DFT results

[HISS] Ti2Pt3S5Se5 in No. 8, two-dimensional structure, 1 layer (remark: doubtful: the cells may differ in a second way, such as a distortion that only some of them made, so their differences needn't come from the stated change): theoretical band gap = 1.64 eV
[HSE06] Nb5Pt in No. 2: theoretical band gap = 0.00 eV
[HSE06] Sc6ZnAl5 in Cmmm, (010) surface, 21.2 Å film: theoretical band gap = 0.00 eV
[HSE06] Nb5Pd4As4, (110) film, about 7 Å thick, with Ni for the outermost Pd: theoretical band gap = 0.00 eV
[optB86b-vdW] (110)-oriented WMoSi2 surface in No. 99, 13.4 Å film: theoretical band gap = 0.00 eV
[PBEsol] Sc2ZrN3, slab cut parallel to the (001) plane, about 10 Å thick ({110} on the underlying cubic axes): theoretical band gap = 0.00 eV
[HSE06] (10-10)-oriented Nb2CoNi3 surface in No. 194, 4.1 Å film: theoretical band gap = 0.00 eV
[HISS] NbW in Fd-3m, (111) surface, 11.1 Å film: theoretical band gap = 0.00 eV
[HSE06] (11-20)-oriented Sc2AuGa3 surface in No. 156, 4.3 Å film: theoretical band gap = 0.00 eV
[HISS] Sr2MgIn2 in P4/mbm, (100) surface, 7.9 Å film: theoretical band gap = 0.00 eV
[rMS-RPBEl] Mg2Rh2Al in No. 127: theoretical band gap = 0.00 eV
[HSEsol] BiPO4 in Cmcm, (100) surface, 3.5 Å film: theoretical band gap = 4.65 eV; vs expt.: bulk BiPO4 (phase not stated): band gap 3.7 eV
[LDA] La2Pt2GaGe5 in Amm2: theoretical band gap = 0.00 eV
[r²SCAN+rVV10] RhIn4 in No. 123: theoretical band gap = 0.00 eV
[HSE06] InGaAl3As5 in Cm, (010) surface, 6.1 Å film: theoretical band gap = 0.96 eV
[HSE06] Cs6AgAu3I2 in No. 5: theoretical band gap = 2.33 eV
[optPBE-vdW] (110)-oriented Y2AgSe surface in No. 63, 3.9 Å film: theoretical band gap = 0.00 eV
[HISS] (11-20)-oriented LiBaP surface in No. 187, 17.5 Å film: theoretical band gap = 1.37 eV
[HSE12] (10-10)-oriented TaWGe surface in No. 189, 18.3 Å film: theoretical band gap = 0.00 eV
[optB88-vdW] (100)-oriented Ag2GeS2Te surface in No. 44, 6.2 Å film: theoretical band gap = 0.92 eV
[HSE06] HfCo6Si6 in P6/mmm, (10-11) surface, 3.7 Å film: theoretical band gap = 0.00 eV
[HSE06] Au5Cu in Amm2, (010) surface, 4.3 Å film: theoretical band gap = 0.00 eV
[r²SCAN-L] TiAlBr6 in No. 148: theoretical band gap = 0.00 eV
[r2SCAN] (001)-oriented MgY2 surface in No. 63, 5.4 Å film: theoretical band gap = 0.00 eV